r2SCAN run on Ba₂AgAl₃Ge₄ (space group P-4m2) finished: volume = 22.8 Å^3/atom
r2SCAN run on Eu(CO₃)F (space group C2) finished: volume = 11.5 Å^3/atom
r2SCAN run on Sr4Rh9Ga5 (space group R-3m) finished: imaginary part of the interband dielectric function at 3 eV = 7.1, imaginary part of the interband dielectric function at 5 eV = 5.4
r2SCAN+U run on LiMn₂(P₂O₇)₂ (space group P1) finished: Vzz at the Li nucleus = -0.22 ×10²¹ V/m², η of the EFG at Li = 0.93, magnitude of CQ(Li) = 0.212 MHz, highest nuclear quadrupole resonance frequency of lithium = 0.120 MHz
r2SCAN run on CsLiSeO3·2H2O (space group Cm) finished: average Bader volume per Cs atom = 37.6 Å^3, average Bader volume per Li atom = 3.1 Å^3, average Bader volume per H atom = 1.8 Å^3, average Bader volume per Se atom = 17.9 Å^3, average Bader volume per O atom = 18.7 Å^3
r2SCAN run on Y₅AsS₄ (space group Immm) finished: Y 4d PDOS at EF (states/eV/Y atom) = 0.69, As 4s PDOS at EF (states/eV/As atom) = 0.005, As 4p PDOS at EF (states/eV/As atom) = 0.10, S 3p PDOS at EF (states/eV/S atom) = 0.071
r2SCAN run on LaFe₄Al₈ (space group I4/mmm) finished: magnetization M = 0.00 Bohr magnetons per atom
r2SCAN+rVV10 run on Zn₃PBr₂F (space group Pm) finished: average Bader volume per Zn atom = 14.8 Å^3, average Bader volume per P atom = 27.9 Å^3, average Bader volume per Br atom = 36.1 Å^3, average Bader volume per F atom = 17.4 Å^3